DFT results

Na3MnThCl9 (C2/m) was studied in r²SCAN+U+rVV10, where its density equals 3.10 g/cm³ and its energy above competing phases equals 26 meV/atom.
Within PBE, CdPb2F6 (P-3m1) is found to have a density of 7.12 g/cm³, an energy above competing phases of 14 meV/atom and a cohesive energy of 3.80 eV/atom.
Within r²SCAN, tetragonal dizinc titanate is found to have a density of 5.34 g/cm³, an energy above competing phases of 12 meV/atom and a cohesive energy of 5.07 eV/atom. As measured, Zn2TiO4 (spinel, Fd-3m) has a density of 5.32 g/cm³ (X-ray density).
Within r²SCAN, CdMg3Sm2 (P4/mmm) is found to have a density of 5.09 g/cm³, an energy above competing phases of 55 meV/atom and a states at Fermi level of 0.53 per eV per atom.
Within r²SCAN, LaSI (Pbca) is found to have a density of 5.08 g/cm³, an energy above competing phases of 20 meV/atom and a cohesive energy of 4.92 eV/atom. In experiments on LaSI (Pbca), the density is 5.18 g/cm³ (orthorhombic, X-ray density).
Within r²SCAN+rVV10, Cr2CaSrO4 (P4/mmm) is found to have a density of 4.88 g/cm³ and a cohesive energy of 5.49 eV/atom.
calcite-type ytterbium orthoborate was studied in r²SCAN, where its density equals 6.75 g/cm³, its energy above competing phases equals 35 meV/atom and its cohesive energy equals 6.46 eV/atom.
Be2KF5 (C2) was studied in r²SCAN+rVV10, where its density equals 2.54 g/cm³, its energy above competing phases equals -3 meV/atom and its cohesive energy equals 5.10 eV/atom.